DFT results

With DFT (r2SCAN), we obtain for CaCo2ZnGe2 (space group P-3m1) an electron occupation of the 4p subshell per germanium atom of 3.5 and an EF-referenced center of mass of the occupied Ge 4p partial DOS of -3.33 eV.
Calculations on Br6 Dy1 Gd1 (space group C2) with hybrid DFT (HSE06) (remark: 4f levels left out) yield a computed electronic band gap of 4.65 eV.